β-Si₃N₄(0001) with surface group densities of 6.0 nm⁻² for NH₂ and 6.0 nm⁻² for NH, etch step (*N)2(*NH)SiF + HF(g) → (*N)2SiF2···*NH2 (HF adding across the Si-N back bond (to *NH); biaxially strained by +2%), 1.56 nm² supercell
functional: RPBE//r2SCAN+rVV10
remark: not checked against measurements
adsorption energy before reaction (negative if bound): -0.43 eV